Computed values

compound; symmetry; case; method; remark; result
(010)-oriented NbW₃Mo₆ surface; #11; d_slab = 8.9 Å; HSE12s; -; density of states N(E) averaged over approximately EF ± 0.2 eV 0.611 states/eV per atom
MnAgZn; P4/nmm; neutral Zn vacancy, 24-atom cell; PBEsol+DMFT; -; "largest long-lived d-shell local moment in the paramagnetic state 3.181 μB; max. d-shell μ_inst 3.411 μB"
(010)-oriented Cd₃Zn₂S₃Te₂ surface; #8; d_slab = 8.3 Å; AM05; -; calculated smallest direct gap 1.963 eV
Cd₃ZnSTe₃; #38; neutral Te vacancy (VTe) (next to 4 Cd), supercell size: 32 atoms; DFT-PBEsol; doubtful: this method may have relaxed the cell to another structure than the given one; "calculated widest DOS gap near the Fermi level EF 0.591 eV; calculated energy separation between the highest filled and lowest empty states 0.591 eV"
LaY3As4; Cmmm; -; HSE12s; -; density of states N(E) averaged over approximately EF ± 0.4 eV 0.062 states/eV per atom
SnSi₃Ge₄C₈; #42; -; DFT (LDA); doubtful: it includes the strain energy of another functional's geometry; ΔE_mix vs. P-4m2 SiGeC₂ and P-4m2 SnGeC₂ 10.66 meV per atom
NiCuAl4; P-3m1; -; DFT-HSE06; -; density of states N(E) averaged over approximately EF ± 0.2 eV 0.253 states/eV per atom
PtMn; P4/mmm; Al substituting for Pt, 1 in 16; PBEsol+DMFT; -; "largest long-lived d-shell local moment in the paramagnetic state 3.714 μB; max. d-shell μ_inst 3.851 μB"
Ti₆CuAl₅; #65; Hf incorporated on the Ti sublattice (HfTi) (next to 6 Al, 2 Cu and 4 Ti), substituted fraction x = 1/18; r2SCAN+SOC; -; density of states N(E) averaged over approximately EF ± 0.4 eV 0.845 states/eV per atom
(100)-oriented BaPt₂Ga₂ surface; #129; d_slab = 8.9 Å; DFT-PBEsol; -; work function Φ 3.47 eV
Zr3GaO; Cmcm; neutral Zr vacancy (14-fold site), 30-atom cell; DFT-HSE06; -; density of states N(E) averaged over approximately EF ± 0.4 eV 0.405 states/eV per atom
PdCuF₆; #148; Au incorporated on the Cu sublattice (AuCu), substituted fraction x = 1/4; DFT-r2SCAN; -; highest spin moment of any atom 0.841 μB
IrSn₄; #12; neutral Ir vacancy (VIr), Ir-rich case, periodic cell with 30 atoms; vdW-DF-cx; doubtful: it includes the strain energy of another functional's geometry; defect formation enthalpy ΔHf 1.39 eV
ScPdAuZn; #216; -; r2SCAN+D3(BJ); -; volume per atom 16.2 Å³ per atom
PaO2; Fm-3m; (110) surface, 3.8 Å film; r2SCAN+SOC; doubtful: it includes the strain energy of another functional's geometry; surface energy per unit area 1.26 J/m²
Zr₃NbCu₂; #123; neutral Nb vacancy (VNb), supercell size: 24 atoms; DFT-r2SCAN; -; density of states N(E) averaged over approximately EF ± 0.4 eV 1.115 states/eV per atom